With r2SCAN meta-GGA, we obtain for Si6Ti2W (space group C222, #21) a ΔEf of -0.46 eV/atom.

With DFT (PBEsol), we obtain for AuCu3-type MgPd3 an a-axis length of 3.909 angstrom, a mass density of 9.555 g cm⁻³, an average nearest-neighbor distance of 2.764 angstrom and a minimum atomic pair distance r_min of 2.764 angstrom.

Calculations on a 2D sheet of ClCrO (space group Pmmn, #59) (number of layers: 1) with rev-vdW-DF2 yield an E_vac − E_VBM of 5.82 eV.

Calculations on a neutral Ge vacancy in W2GeSi3 (space group Amm2) (36-atom cell, from the pure elements) with r²SCAN+D3(BJ) (remark: doubtful: it includes the strain energy of another functional's geometry) yield a defect formation enthalpy ΔHf of 2.11 eV.

With DFT-LDA, we obtain for a 2D sheet of ordered In0.5Ga0.5S0.5Se0.5 (remark: doubtful) an E_vac − E_VBM of 5.77 eV.

With MACE-MPA-0 (machine-learned potential), we obtain for a (001)-oriented surface of face-centered cubic Al (8.0 Å thick film) a surface energy per unit area of 0.99 J/m^2. Experimentally, Al (fcc, Fm-3m) has a mean surface energy of 1.169 J/m² (polycrystal, ultrasonic measurement).

Calculations on HfMoS4 (space group P-6m2, #187) with DFT (PBEsol) yield a N(E) within ~0.4 eV of EF of 0.160 states/eV per atom.

Calculations on a (11-20)-oriented surface of C2IY3 (space group P-3m1, #164) (5.6 Å thick film) with DFT (PBE) yield an average nearest-neighbor distance of 2.506 angstrom, a z_max − z_min of the slab's atomic positions of 4.716 angstrom and a minimum atomic pair distance r_min of 2.238 angstrom.